First-principles data

PBE+D3(BJ) predicts that BiAsF10 (space group P4/m) (remark: doubtful: the cell and its end members may not have kept one structure) has an energy of mixing from BiF5 and AsF5 in the I4/m structure of 31.62 meV/atom.